r2SCAN+U+rVV10 run on FeHBr4 [Cc, monoclinic] finished: mean net atomic charge of Fe from Bader analysis = 1.40 e, mean net atomic charge of H from Bader analysis = 0.29 e, mean net atomic charge of Br from Bader analysis = -0.42 e
r²SCAN run on lithium cobalt titanium selenide LiCoTiSe3 [P2_1/m, monoclinic] finished: distance to the convex hull = 35 meV/atom, cohesive energy = 4.12 eV atom⁻¹, mass density = 4.66 g/cc
r2SCAN+rVV10 run on cesium barium niobium selenide CsBaNbSe4 [P2_1/m, monoclinic] finished: number of 5p electrons per cesium atom in filled states = 6.0, normalized first moment of the occupied Cs 5p projected density of states about the VBM = -7.67 eV, number of 5p electrons per barium atom in filled states = 6.0, normalized first moment of the occupied Ba 5p projected density of states about the VBM = -12.47 eV, number of 4d electrons per niobium atom in filled states = 4.0, number of 4p electrons per selenium atom in filled states = 4.8
r²SCAN run on titanium manganese phosphide TiMnP [Pnma, orthorhombic] finished: mean atomic volume = 12.9 A^3/atom
r²SCAN run on Y2Zn15Ga2 [R-3m] finished: ε″ (interband, 3 eV) = 22, ε″ (interband, 5 eV) = 5.1
r²SCAN run on Sr-Pd-In compound Sr2Pd5In3 [Ibam, orthorhombic] finished: intraband plasma frequency = 2.95 eV, root-mean-square Fermi velocity = 4.18 ×10⁵ m/s, λ × ρ0 = 26.3 ×10⁻¹⁶ Ω m², lowest Drude plasma frequency = 2.63 eV, Drude plasma energy (maximum over directions) = 3.41 eV, ρλ product along the best axis = 22.3 ×10⁻¹⁶ Ω m²
r2SCAN+U run on cubic NaMn7O12 finished: σ_abs/V for a small spherical nanoparticle in water at λ = 400–700 nm = 11 μm²/μm³, σ_abs/V for a small spherical nanoparticle in water at λ = 700–1350 nm = 13 μm²/μm³
r²SCAN run on Ba-Mg-In compound Ba2MgIn7 [P-4m2, tetragonal] finished: mean atomic volume = 29.8 A^3/atom
r²SCAN run on Co-Ni compound Co5Ni3 [I-4m2, tetragonal] finished: colour parameter L* = 82, color coordinate a* = 3, yellowness (b*) = -1, chroma (C*ab) = 3
r2SCAN+rVV10 shifted to the HSE06 gap run on barium calcium aluminum phosphide Ba2CaAl2P4 [C2/m, monoclinic] finished: long-wavelength index of refraction = 2.88, high-frequency dielectric constant ε∞ = 8.31, refractive index n (λ = 589 nm) = 3.26, birefringence Δn at long wavelengths = 0.058, optical birefringence at 589 nm = 0.297, photon energy at which the direct absorption coefficient reaches 1 μm⁻¹ = 1.30 eV
r²SCAN run on Sc-Ga-Al compound Sc11Ga4Al9 [Cmmm, orthorhombic] finished: mean atomic volume = 18.9 A^3/atom
r2SCAN+U run on PbFePuO5 [C2/c] finished: number of 6s electrons per lead atom in filled states = 1.9, normalized first moment of the occupied Pb 6s projected density of states about the VBM = -5.61 eV, number of 6p electrons per lead atom in filled states = 0.8, normalized first moment of the occupied Pb 6p projected density of states about the VBM = -3.15 eV, number of 3d electrons per iron atom in filled states = 5.7, normalized first moment of the occupied Fe 3d projected density of states about the VBM = -5.35 eV